Computed values

optB88-vdW//rev-vdW-DF2 run on elementary step Ir(CH2CHCH2)3* + O* ⟶ Ir(CH2CHCH2)2(CH2CHCH)* + OH* on O-precovered Ir(111) at 5.0 O per nm², 1.61 nm² cell (remark: the same calculation in rev-vdW-DF2 missed its lab check on clean surfaces' barriers; the barrier may be too high, as the path starts above the reactants' lowest state; the clean surface's cell may differ in width; it binds differently on the clean surface) finished: energy of the transition state less that on the clean surface, both relative to the gas = 0.57 eV
HISS run on m-hafnium(IV) oxide, Ca–vacancy defect pair (Ca_Hf–Vac_O), on the O site with 3 Hf neighbours at a mean 2.08 Å, net spin 0 μB at charge 0 and 1 μB at charge -1, in a metastable form at charge -1 finished: mass-weighted displacement ΔQ between the charge states (0/-1) = 3.53 amu^½ Å, largest displacement of an atom between the charge states (0/-1) = 0.31 Å